clean Si(100) p(2×2) with buckled dimers, reaction SiH(NMe2)3 → SiH(NMe2)2* + NMe2* (dissociative adsorption), simulation cell of area 1.18 nm² | HSE06-D3(BJ)//r²SCAN+rVV10 (remark: its k-points omit Γ, so the gap may be too wide) | calculated gap of the thin slab with its surface states (before the step) 0.80 eV | highest occupied level of the slab (before the step, relative to vacuum) -5.50 eV | lowest unoccupied level of the slab (before the step, relative to vacuum) -4.70 eV | calculated gap of the thin slab with its surface states (at the transition state) 0.63 eV
amorphous Si3N4 with F and NH surface densities of 4.3 and 4.3 nm⁻², respectively, etch step (*N)2(*NH)SiF + HF(g) + H2O(g) → (*N)(*NH)SiF2 + *NH + H2O(g) (HF breaking the Si-N back bond (to *N), with H2O as the proton's relay), site: Si, initial bonds: F 1.59 Å, N 1.69 Å, N 1.80 Å, N 1.84 Å, bond broken: 1.80 Å, cell area: 1.16 nm² | r²SCAN+rVV10 (remark: a ligand bridges two atoms, which the equation doesn't show; its edge-sharing tetrahedra may be unusually reactive; one patch of a glass that a learned potential made; one site of one small amorphous model; the surface is metastable, as it has a lower form) | calculated gap of the thin slab with its surface states (after the step, with any gaseous product gone) 4.28 eV
amorphous SiO2 with a surface F coverage of 4.1 nm⁻², etch step (*O)SiF3 + ClF3(g) → *OClF2 + SiF4(g) (ClF3 breaking the last Si-O back bond; once the site has reacted with 1 HF), surface Si with pre-reaction bonds to F of 1.56, 1.57 and 1.57 Å and to O of 1.61 Å, of which the 1.61 Å one breaks, lateral cell area 1.45 nm² | HSE06-D3(BJ)//r²SCAN+rVV10 (remark: one edge is a state of the slab's back; one patch of a glass that a learned potential made; one site of one small amorphous model; the surface is metastable, as it has a lower form) | calculated gap of the thin slab with its surface states (after the step, with any gaseous product gone) 4.52 eV | highest occupied level of the slab (after the step, with any gaseous product gone, relative to vacuum) -9.49 eV
Ge(110), with one F on each top Ge atom, etch step (*Ge)GeF3 + HF(g) → *GeH + GeF4(g) (HF breaking the last Ge-Ge back bond; once the site has reacted with 2 F2), 1.36 nm² cell | HSE06-D3(BJ)//r²SCAN+rVV10 (remark: its k-points omit Γ, so the gap may be too wide; may include the relief of strain in an etched pit; other bonds change too) | calculated gap of the thin slab with its surface states (after the step, with any gaseous product gone) 2.41 eV | highest occupied level of the slab (after the step, with any gaseous product gone, relative to vacuum) -7.83 eV | lowest unoccupied level of the slab (after the step, with any gaseous product gone, relative to vacuum) -5.42 eV